First-principles data

amorphous 3:1:2 indium-gallium-zinc oxide, H atom (neighbours Zn at 1.68 Å (which has 3 O), In at 1.83 Å (5 O); nearest O at 2.51 and 2.55 Å) at an O vacancy holding one H (charge -1; as H on metal; the missing O was bonded to 3 In and 1 Zn; nearest metals Zn at 1.7 Å, In at 2.1 Å, In at 2.4 Å, In at 2.5 Å and In at 3.5 Å)
functional: HSE06 on r²SCAN geometries
remark: such values missed their lab check, which had only other elements; a learned potential made the glass; it may ionize in a larger cell; metals trap two of the electrons, and in HSE06 such forms are almost never as stable as charge +1
quadrupole coupling C_Q of ²H: 0.057 MHz
field-gradient asymmetry η: 0.59

Pb(NH₂OH)(OH)(H₂O)₄⁺ (aq), distorted pentagonal pyramidal, singlet, ligand bound by 1 amine N, protonated at O on N; ligand, in any protonation state: hydroxylamine
functional: B3LYP-D4/C-PCM with no outer waters
O-H bond length of the most positive H: 0.970 Å
zero-point energy: 389.8 kJ/mol
coordination number of Pb: 6

B₂IrMo₂ (Pnnm), relaxed using the r2SCAN functional, c the shortest axis and b the longest
functional: DFT (r2SCAN)
ballistic conductance per area (across the (001) plane): 0.463 ×10¹⁵ S/m²
ballistic conductance per area (across the (100) plane): 0.425 ×10¹⁵ S/m²
ballistic conductance per area (across the (010) plane): 0.579 ×10¹⁵ S/m²
ballistic conductance per area (across the (110) plane): 0.516 ×10¹⁵ S/m²
ballistic conductance per area (across the (101) plane): 0.456 ×10¹⁵ S/m²
ballistic conductance per area (across the (011) plane): 0.484 ×10¹⁵ S/m²

α-AlF₃(011̄2) (CN = 5 site), ligand transfer F* + AlCl3 → Cl* + AlFCl2, which hands Cl to a top Al atom (originally bonded to 5 F), 1.92 nm² slab cell
functional: r²SCAN+rVV10
remark: not checked against measurements; the ligand ends on another atom
reaction energy (from the separated reactants to the separated products): 0.12 eV

*CH₃F → *CH₃ + *F on the N/Ti-terminated TiN(100) facet
functional: rev-vdW-DF2
remark: not checked against measurements
reaction energy (each species adsorbed separately): -1.72 eV

HfO₄Si (I4₁/amd), point defect Sn_Hf, using elemental reference phases for the atomic chemical potentials
functional: r²SCAN with HSE06 band edges
remark: not checked against measurements
formation energy with Fermi level in mid gap: 6.86 eV
most stable charge with Fermi level in mid gap: 0.00 e

lanthanum–silicon co-doped tetragonal Hf₀.₅Zr₀.₅O₂ (P42/nmc), on 6.25% and 3.12% of cation sites respectively, with 1.56% of O sites vacant as compensation, zero stress, one Zr₁₅Hf₁₄La₂SiO₆₃ special quasirandom structure (SQS)
functional: r²SCAN+rVV10
remark: this method missed its lab check
energy relative to the polar Pca21 phase: -23.1 meV per formula unit

CdCl2-type Cl₂Ni
functional: optB88-vdW//rev-vdW-DF2
remark: not checked against measurements; open d shells are described poorly without a U
harmonic free energy of formation at 200 °C (from solid Ni and Cl2 gas at 1 bar): -0.591 eV/atom
harmonic free energy of formation at 300 °C (from solid Ni and Cl2 gas at 1 bar): -0.539 eV/atom
harmonic free energy of formation at 400 °C (from solid Ni and Cl2 gas at 1 bar): -0.487 eV/atom

reaction Ni(EtCp)2(g) + 6 Al(CH3)2Cl(g) → NiAl3(s) + 3 Al(CH3)Cl2(g) + 23/7 cyclo[C(CHCH3)CHCHCHCH](g) + 131/14 H2(g)
functional: r²SCAN+rVV10//rev-vdW-DF2
remark: this method missed its lab check, putting depositions too far uphill
electronic reaction energy: 6.46 eV
reaction free energy with each gas at 1 bar (200 °C): 1.02 eV
reaction free energy with each gas at 1 bar (300 °C): 0.21 eV
reaction free energy with each gas at 1 bar (400 °C): -0.63 eV

bare Ru(0001), reaction Ru(tmm)(CO)3 → Ru(tmm)(CO)2* + CO* (Ru(tmm)(CO)3 = tricarbonyl(trimethylenemethane)ruthenium) at a full inhibitor layer of trimethoxy(propyl)silane (bound by Si(nPr)(OMe)3 → SiC6H15O3* + ½ H2; 1.9 per nm²), 1.57 nm² cell, gas at 10 Pa
functional: transition-state theory on optB88-vdW//r²SCAN+rVV10
remark: not checked against measurements; from a constrained structure, not a true saddle; the inhibitors move aside, over an unknown barrier; the top may be a constrained point on the way into the layer; with estimated vibrations
log10 of the rate constant of the reaction from the adsorbed state in s⁻¹ (250 °C): 1.1

gaseous CF2CFCFCF
functional: ωB97M-V//ωB97X-D3(BJ)
remark: not checked against measurements
adiabatic ionization energy (the cation is rearranged): 6.97 eV

tetragonal (P4mm) BaTiO₃(001) sandwiched between SrO-terminated SrRuO₃(001) electrodes under short-circuit conditions, 17 cation planes thick, ending in TiO2, cubic perovskite SrRuO3 strained to fit the film, abrupt single-domain model, with Hf in place of all the outermost cations at its top interface, polarized away from the top interface
functional: HSE06 band edges on the r²SCAN+rVV10 line-up
remark: this method missed its lab check
electron barrier (interface that the polarization points away from): 1.41 eV
electron barrier (interface that the polarization points toward): 0.73 eV
hole barrier (interface that the polarization points away from): 1.91 eV
hole barrier (interface that the polarization points toward): 2.59 eV

unsupported 8-cation-layer (011) slab cleaved from ferroelectric o-ZrO₂ (Pca21), bulk polarization along c, 1×2 supercell, OH⁻ on the positive termination and H⁺ on the negative one, each at a coverage of 3 per 76 Å² cell
functional: r²SCAN+rVV10
remark: the same calculation in HSE06 missed its lab check; it may have no barrier to the lower form; sensitive to the arrangement of H; only metastable; the k-mesh can miss a band edge
ionisation energy (from the bulk band edge, polarization's positive face): 6.60 eV
ionisation energy (from the bulk band edge, polarization's negative face): 6.62 eV

gaseous C2H7Si2 (SMILES [CH]1[SiH2]C[SiH2]1)
functional: ωB97M-V//ωB97X-D3(BJ)
remark: not checked against measurements
adiabatic ionization energy (the cation is rearranged): 6.43 eV

hexagonal La₂O₃ (P3̄m1), point defect V_O, O sublattice position coordinated by 4 La atoms, mean separation 2.39 Å, total spin magnetization 1 μB (charge state -1), 2 μB (charge state -2), metastable state of the -1 defect
functional: hybrid DFT (HSE06)
remark: one charge is never the lowest (negative U); the spin is unsure; the host also self-traps holes; such values missed their lab check
emission width at 0 K (hole capture at charge -2): 0.38 eV

amorphous InGaO_x (In/Ga = 1/2), O atom (neighbours Ga at 1.84 Å (which has 4 O), Ga at 1.86 Å (5 O), In at 2.40 Å (6 O); 2.36 Å from the defect) at interstitial H (charge -1; as H on metal; nearest metals Ga at 1.5 Å, Ga at 2.2 Å, Ga at 2.8 Å, Ga at 3.1 Å and Ga at 3.7 Å)
functional: HSE06 on r²SCAN geometries
remark: such values missed their lab check; a learned potential made the glass; usually not the lowest form at this charge; includes a lasting rearrangement of the glass
quadrupole coupling C_Q of ¹⁷O: -6.01 MHz
field-gradient asymmetry η: 0.40